DFT results

With transition-state theory on r2SCAN+rVV10, we obtain for (ethylcyclopentadienyl)(pyrrolyl)ruthenium adsorbed on a full inhibitor layer of butanethiol (bound by BuSH → C4H9S* + ½ H2; 5.6 per nm²), less one molecule per cell, on bare TiN(100) surface (1.78 nm² periodic slab model) (remark: not checked against measurements; the reference layer relaxed to a lower form; with estimated vibrations) a decadic logarithm of the molecular desorption rate constant in s⁻¹ at 150 °C of 12.6.